Computed values

formula, space group, theory, result
Fe6CoAl, P4/mmm, "r2SCAN, with independent particles", film's extinction coefficient k at 248 nm 2.22; film's refractive index n at 248 nm 1.27
Sc2NiIn8, P4/mmm, r2SCAN meta-GGA, formation energy -0.3 eV/atom
La7Se8, Fm-3m, r2SCAN+rVV10, volume 30 Å³/atom
MgInCrS4, Imma, r2SCAN meta-GGA, shear modulus 32 GPa; Young's modulus 85 GPa
Ti2GeO6, P42/mnm, HSE06 hybrid DFT, calculated band gap 3.0 eV
ScIn2, Cmmm, r2SCAN meta-GGA, formation energy -0.5 eV/atom
CaIr2Ge2, I4/mmm, "the Boltzmann equation for a metal (on r2SCAN's electron-phonon coupling, with PBEsol's spin-orbit correction)", "mean free path of electrons at 300 K in r2SCAN, with any correction for spin-orbit coupling 12.1 nm; phonon-limited resistivity at 300 K 16.76 μΩ cm; resistivity at 300 K of a square wire 8 nm wide in r2SCAN, with any correction for spin-orbit coupling 27.2 μΩ cm; Drude lifetime of the electrons at 300 K in r2SCAN, with any correction for spin-orbit coupling 16.8 fs; ratio of the highest to the lowest resistivity by direction in r2SCAN, with any correction for spin-orbit coupling 1.74; phonon-limited resistivity at 300 K along the best direction in r2SCAN, with any correction for spin-orbit coupling 12.02 μΩ cm"
K3NaW2O8, C2/c, HSE06 hybrid DFT, calculated least direct gap 6.45 eV; density 4.24 g/cm³; energy above competing phases 3 meV/atom
KP, P2_12_12_1, HSE06 hybrid DFT, formation energy -0.5 eV/atom
LaMgSnH, P4/nmm, r2SCAN meta-GGA, volume 21 Å³/atom
Gd2Mo4O15, P2_1/c, r2SCAN+U, calculated band gap 3.5 eV
Cd2Si2AsP3, C2, HSE06 hybrid DFT, calculated least direct gap 1.88 eV